| compound | space group | method | remark | ω<sub>max</sub>(Γ) [cm-1] |
|---|---|---|---|---|
| YInSSe | No. 160 | MACE-MPA-0 (machine-learned potential) | without LO-TO splitting | 240 |